Simulation summary

[r²SCAN+U+rVV10 shifted to the HSE06 gap] VF4 (space group Cmmm): optical absorption edge at 1 μm⁻¹ (direct transitions only) = 6.13 eV, calculated absorption onset relative to the band gap = 2.18 eV, optical absorption edge at 10 μm⁻¹ (direct transitions only) = 6.27 eV, coefficient of direct absorption for 589 nm light = 0.00 per μm, theoretical maximum power conversion efficiency of a 0.5 μm thick solar cell from direct absorption = 0.0 %
[r²SCAN+U+rVV10 shifted to the HSE06 gap] CrHBr4 (space group #15): optical absorption edge at 1 μm⁻¹ (direct transitions only) = 3.04 eV, calculated absorption onset relative to the band gap = 0.09 eV, optical absorption edge at 10 μm⁻¹ (direct transitions only) = 3.42 eV, coefficient of direct absorption for 589 nm light = 0.00 per μm, theoretical maximum power conversion efficiency of a 0.5 μm thick solar cell from direct absorption = 4.1 %
[r²SCAN+rVV10 shifted to the HSE06 gap] HfHSBr (space group R3m): optical absorption edge at 1 μm⁻¹ (direct transitions only) = 3.32 eV, calculated absorption onset relative to the band gap = 0.24 eV, optical absorption edge at 10 μm⁻¹ (direct transitions only) = 3.37 eV, coefficient of direct absorption for 589 nm light = 0.00 per μm, theoretical maximum power conversion efficiency of a 0.5 μm thick solar cell from direct absorption = 2.0 %
[r²SCAN shifted to the HSE06 gap] LiBi3O4Cl2 (space group Amm2): optical absorption edge at 1 μm⁻¹ (direct transitions only) = 4.11 eV, calculated absorption onset relative to the band gap = 0.52 eV, optical absorption edge at 10 μm⁻¹ (direct transitions only) = 4.81 eV, coefficient of direct absorption for 589 nm light = 0.00 per μm, theoretical maximum power conversion efficiency of a 0.5 μm thick solar cell from direct absorption = 0.0 %
[r²SCAN+U+rVV10 shifted to the HSE06 gap] NaTiBr4 (space group P2/m): optical absorption edge at 1 μm⁻¹ (direct transitions only) = 2.91 eV, calculated absorption onset relative to the band gap = 0.10 eV, optical absorption edge at 10 μm⁻¹ (direct transitions only) = 3.76 eV, coefficient of direct absorption for 589 nm light = 0.00 per μm, theoretical maximum power conversion efficiency of a 0.5 μm thick solar cell from direct absorption = 3.3 %
[r²SCAN+rVV10 shifted to the HSE06 gap] C15H10O2 (space group #2): optical absorption edge at 1 μm⁻¹ (direct transitions only) = 3.45 eV, calculated absorption onset relative to the band gap = 0.04 eV, optical absorption edge at 10 μm⁻¹ (direct transitions only) = 3.45 eV, coefficient of direct absorption for 589 nm light = 0.00 per μm, theoretical maximum power conversion efficiency of a 0.5 μm thick solar cell from direct absorption = 1.5 %
[r²SCAN shifted to the HSE06 gap] Zn2GeO4 (space group R-3): optical absorption edge at 1 μm⁻¹ (direct transitions only) = 4.12 eV, calculated absorption onset relative to the band gap = 0.05 eV, optical absorption edge at 10 μm⁻¹ (direct transitions only) = 4.80 eV, coefficient of direct absorption for 589 nm light = 0.00 per μm, theoretical maximum power conversion efficiency of a 0.5 μm thick solar cell from direct absorption = 0.0 %
[r²SCAN shifted to the HSE06 gap] SrGa2S4 (space group I422): optical absorption edge at 1 μm⁻¹ (direct transitions only) = 4.57 eV, calculated absorption onset relative to the band gap = 0.70 eV, optical absorption edge at 10 μm⁻¹ (direct transitions only) = 4.82 eV, coefficient of direct absorption for 589 nm light = 0.00 per μm, theoretical maximum power conversion efficiency of a 0.5 μm thick solar cell from direct absorption = 0.0 %
[r²SCAN+rVV10 shifted to the HSE06 gap] C14H22N8O12 (space group #2): optical absorption edge at 1 μm⁻¹ (direct transitions only) = 4.83 eV, calculated absorption onset relative to the band gap = 0.63 eV, optical absorption edge at 10 μm⁻¹ (direct transitions only) = 5.43 eV, coefficient of direct absorption for 589 nm light = 0.00 per μm, theoretical maximum power conversion efficiency of a 0.5 μm thick solar cell from direct absorption = 0.0 %
[r²SCAN shifted to the HSE06 gap] SrAl12O19 (space group #194): optical absorption edge at 1 μm⁻¹ (direct transitions only) = 6.99 eV, calculated absorption onset relative to the band gap = 0.44 eV, optical absorption edge at 10 μm⁻¹ (direct transitions only) = 8.38 eV, coefficient of direct absorption for 589 nm light = 0.00 per μm, theoretical maximum power conversion efficiency of a 0.5 μm thick solar cell from direct absorption = 0.0 %
[r²SCAN shifted to the HSE06 gap] TeSe3O9 (space group Cc): optical absorption edge at 1 μm⁻¹ (direct transitions only) = 3.70 eV, calculated absorption onset relative to the band gap = 0.04 eV, optical absorption edge at 10 μm⁻¹ (direct transitions only) = 3.84 eV, coefficient of direct absorption for 589 nm light = 0.00 per μm, theoretical maximum power conversion efficiency of a 0.5 μm thick solar cell from direct absorption = 0.5 %
[r²SCAN shifted to the HSE06 gap] Bi3TaO7 (space group #20): optical absorption edge at 1 μm⁻¹ (direct transitions only) = 3.71 eV, calculated absorption onset relative to the band gap = 0.31 eV, optical absorption edge at 10 μm⁻¹ (direct transitions only) = 3.95 eV, coefficient of direct absorption for 589 nm light = 0.00 per μm, theoretical maximum power conversion efficiency of a 0.5 μm thick solar cell from direct absorption = 0.6 %